DFT results

At the r2SCAN-D4/SMD//B3LYP-D4 level, the aqueous oxidation of the Ge-H bond of Ge(GeH3)(OH)2-H (a cluster model of germanium) by H2O2 (3 further explicit waters, etchant at 1 mol/L, one-step oxidation) (remark: this method missed its lab check; B3LYP-D4 and ωB97M-V disagree, so the saddle may be misplaced; ωB97M-V's barriers for Ge and SiGe are far above those from measured etch rates) shows an overall free-energy barrier ΔG‡ (25 °C, largest climb from the reactants or any earlier minimum) of 82.2 kJ mol⁻¹ and a log10 of the per-bond transition state theory rate in s⁻¹ at 25 °C in 1 M etchant of -1.6. At the ωB97M-V/C-PCM//B3LYP-D4 level, the aqueous cleavage of the Si-O bond of Si(CH3)3-OSi(OH)3 (a cluster model of a silylated oxide or low-k film) by water (helped by HF) (with 3 extra water molecules treated explicitly, 1 mol L⁻¹ etchant, direct pathway involving no adduct) (remark: this method missed its lab check) shows an overall free-energy barrier ΔG‡ (25 °C, largest climb from the reactants or any earlier minimum) of 117.8 kJ mol⁻¹ and a log10 of the per-bond transition state theory rate in s⁻¹ at 25 °C in 1 M etchant of -7.9.